Calculated properties

crystal; space group; method; remark; result
LiBiO₂; Ibam; HSE06 hybrid DFT; -; theoretical minimum direct band gap 3.17 eV
Pb3Ge; P-4m2; r2SCAN+rVV10; -; ΔE_f 0.3 eV atom⁻¹
NbSi(111); Cmcm; RPBE; on (111), next to Nb and Si; "dissociation barrier of adsorbed N₂ (RPBE) 2.41 eV; RPBE activation energy for N₂ dissociation from the gas phase 2.13 eV; RPBE dissociative adsorption energy of N₂ (adjacent fragments) 0.14 eV; RPBE transition-state energy for N₂ dissociation 2.126 eV"
ordered Mg₀.₄Cd₀.₆Se(310); Cmc2₁; r2SCAN meta-GGA; -; surface energy γ 0.4 J/m²